DFT results

When W₂HfC₂ in R-3m, No. 166 is calculated with DFT-r2SCAN, the theoretical density is 15.36 g/cm^3, the mean nearest-neighbour distance is 2.161 Å, the unit cell dimension a is 3.094 Å, the cell parameter along the c axis is 22.31 Å and the mean bond length between the W site and its 3 nearest neighbours is 2.130 Å.